Computed values

Within r2SCAN+rVV10, Mg4/Ir(111) (unreacted with the surface) (remark: this method missed its lab check) is found to have an energy change on going from the flat-lying to the heaped or upright form of 1.95 eV.

supported Ni_4 on the bare CoSi₂(111) surface terminated by the Si-Co-Si trilayer (unreacted with the surface) was studied in r2SCAN+rVV10 (remark: this method missed its lab check; the flat form isn't level), where its energy change on going from the flat-lying to the heaped or upright form equals 4.91 eV.

Ir_n (n = 2) on a fluorinated α-Al₂O₃(0001) slab with 15.3 bridging F per nm² (unreacted with the surface) was studied in HSE06+D3(BJ)//r2SCAN+rVV10 (remark: the same calculation in r2SCAN+rVV10 missed its lab check), where its energy change on going from the flat-lying to the heaped or upright form equals -0.06 eV.

Within PBEsol, a 4-atom Mn cluster on bare RuAl(110) (unreacted with the surface) (remark: the same calculation in r2SCAN+rVV10 missed its lab check; a larger cell may hold a lower, longer shape) is found to have an energy change on going from the flat-lying to the heaped or upright form of 1.81 eV.

Al_3 cluster on TiN(111) with F at 100% of the next-layer N sites (unreacted with the surface) was studied in r2SCAN+rVV10 (remark: this method missed its lab check; a lower flat form between the capping groups may have been missed; rests on an intact structure that is metastable against reacting with the surface; the flat form may be barely stable, or a saddle; an idealized termination), where its energy change on going from the flat-lying to the heaped or upright form equals -0.19 eV.

a 5-atom Ni cluster on β-Si₃N₄(101̄0) with 4.5 NH₂ and 4.5 NH per nm² (unreacted with the surface) was studied in rev-vdW-DF2 (remark: the same calculation in r2SCAN+rVV10 missed its lab check; an atom lies within the surface; rests on an intact structure that is metastable against reacting with the surface; the flat form isn't level), where its energy change on going from the flat-lying to the heaped or upright form equals -0.99 eV.

Pt_2 supported on the 0.5 ML (2×1) phase of O chemisorbed in the threefold hollows of W(110) (unreacted with the surface) was studied in r2SCAN+rVV10 (remark: this method missed its lab check; rests on an intact structure that is metastable against reacting with the surface), where its energy change on going from the flat-lying to the heaped or upright form equals 3.20 eV.

Within RPBE, a 6-atom rhenium nucleus on the clean TiC(100) surface (unreacted with the surface) (remark: the same calculation in r2SCAN+rVV10 missed its lab check) is found to have an energy change on going from the flat-lying to the heaped or upright form of 1.28 eV.